HfV4C3 (P63/mmc), at 2.5 GPa by DFT-r2SCAN → theoretical bandgap 0.00 eV
MnFeCo (P3m1), +1.6% uniaxial strain along [11-20] by DFT-PBEsol (remark: doubtful) → theoretical bandgap 0.00 eV
Sc₂Al₃B₃N₈ (Pm, no. 6), under an applied pressure of 4 GPa by DFT-HSE06 → theoretical bandgap 3.47 eV
In₂O₃ (C2/m, no. 12) by GLLB-SC → theoretical bandgap 2.67 eV; vs experiment: In2O3 (phase not stated): optical gap = 3.7 eV (direct)
anatase HfO₂ by GW (G0W0@PBE) → theoretical bandgap 6.35 eV; vs experiment: HfO2 (amorphous): band gap = 5.7 eV (electron energy loss spectroscopy)
InAl₆Sb₅As₂ (Imm2, no. 44) by HSEsol → theoretical bandgap 1.39 eV
GeSiO4 (Cc) by HSE06@PBE → theoretical bandgap 6.62 eV
Ta3NiSi4 (Pm), -3% biaxial strain in the (001) plane by RPBE → theoretical bandgap 0.00 eV